Simulation summary

crystal & functional & binding energy [meV/Å²] & spacing [Å] & interface dipole [eV] \\
\hline
PtSe2/WTe2 vdW heterojunction & r2SCAN+rVV10 & 16.16 & 3.661 & 0.188 \\
W0.5Mo0.5S2/GeI2 vdW heterojunction & r2SCAN+rVV10 & 13.39 & 3.589 & 0.076 \\